Calculated properties

With DFT (LDA), we obtain for neutral H at an interstitial site in F₆InLa (Fm-3m, cubic) (32-atom supercell) a net spin magnetization integrated over the cell of 1 Bohr magnetons.

With HSE12, we obtain for AgMg₆Pt₂ (P-3m1, trigonal) a calculated VBM–CBM gap of 0.00 eV.

Calculations on a (100) slab of CSiZr₂ (Pmn2₁, orthorhombic) (t_film = 9.6 Å) with DFT (PBEsol) yield an average nearest-neighbour interatomic distance of 2.207 Å, a slab thickness between the outermost nuclei of 8.040 Å and a separation of the closest pair of atoms of 1.964 Å.

Calculations on a (100) slab of RuZn₃ (I4/mmm, tetragonal) (t_film = 9.3 Å) with DFT (LDA) yield a workfunction of 4.26 eV.

With DFT (r2SCAN), we obtain for a (0001) slab of Fe₃Ir (R-3m, rhombohedral) (t_film = 3.4 Å) a workfunction of 4.01 eV.

Calculations on a (0001) slab of Fe₃Ni (R-3m, rhombohedral) (t_film = 6.5 Å) with DFT (PBEsol) yield a workfunction of 4.22 eV.

With DFT (PBEsol), we obtain for As at the Se position in CSeSnZn (I2₁2₁2₁, orthorhombic) (doped with 25% arsenic) a density of states within about 0.4 eV of the Fermi energy of 0.236 states/eV per atom.

With DFT (PBEsol), we obtain for Sn at the Cr position in AlB2-type chromium diboride (P6/mmm, hexagonal) (doped with 12.5% tin) a density of states within about 0.4 eV of the Fermi energy of 0.593 states/eV per atom, a spin polarization near the Fermi level of 35.41 %, a net spin magnetization integrated over the cell of 9.532 Bohr magnetons and a largest on-site spin moment of 1.403 Bohr magnetons.